DFT results

the gas-phase dissociative electron attachment e⁻ + BiF → Bi + F⁻; PBE0-D3(BJ)//ωB97X-D3(BJ) (remark: not checked against measurements); Eth (thermochemical, 0 K) 0.64 eV